DFT results

HfZrW4O16 in C2/m, no. 12 by rev-vdW-DF2 → crystal density 5.854 g/cm3, nearest-neighbor distance averaged over all atoms 1.811 angstrom, a 15.59 angstrom, b-axis lattice constant 5.922 angstrom, c 10.29 angstrom, angle β between the conventional lattice vectors a and c 131.1 degrees
Na3NbSe4 in I-43m, no. 217, neutral Se vacancy, 32-atom cell by vdW-DF2 → total magnetic moment per cell 1.95 μB, maximum site-projected spin moment 0.994 μB